Simulation summary

1. NiWSe4 in P2/c: HSE06 lowest optical phonon at the zone centre (negative if imaginary) -62.72 cm⁻¹